Simulation summary

zinc-blende GaAs, substitutional Y on the Ga site (Y_Ga), uncharged by r2SCAN meta-GGA => Y–As distance to the 4 nearest As neighbors 2.72 Å, radial force constant k_r between Y and each of its 4 nearest As neighbours 7.3 eV/Å²